reaction MoCp(CO)2(NO)* + H* → Mo(CO)2(NO)* + CpH* on Mo(321) by harmonic transition-state theory on optB88-vdW//rev-vdW-DF2 (remark: the same calculation in rev-vdW-DF2 missed its lab check on barriers; only an estimate, as no saddle converged; further bonds break past the saddle) => log10 of the forward rate constant in s⁻¹ (200 °C, per site at unit coverages) -1.0, log10 of the forward rate constant in s⁻¹ (300 °C, per site at unit coverages) 1.6, log10 of the forward rate constant in s⁻¹ (400 °C, per site at unit coverages) 3.4, log10 of the backward rate constant in s⁻¹ (300 °C, per site at unit coverages) 5.4